DFT results

Formula; System; Functional; Remark; Difference in vacuum energy level, positively poled face minus negatively poled face [eV]
isolated slab with 5 metal-atom layers built from bulk ferroelectric Pca21 HfO₂ in the (111) orientation; polar axis c, with 5 H2O taken up on each face per 45 Å² cell; PBEsol on r2SCAN+rVV10 geometries; "not checked against measurements; some molecules are loosely bound and turn easily; sensitive to the arrangement of H"; -2.98
isolated slab with 12 metal-atom layers built from bulk ferroelectric Pca21 Hf₀.₅Zr₀.₅O₂ in the (011) orientation; polar axis c, Hf and Zr in alternate planes, with 1 × (OH⁻ added on the positive face and H⁺ added on the negative face) per 37 Å² cell; LDA on r2SCAN+rVV10 geometries; "not checked against measurements; sensitive to the arrangement of H"; 1.16
isolated slab with 8 metal-atom layers built from bulk ferroelectric Pca21 ZrO₂ in the (011) orientation; polar axis c, with 3 HF taken up on each face per 38 Å² cell; r2SCAN+rVV10; "not checked against measurements; sensitive to the arrangement of H"; -1.36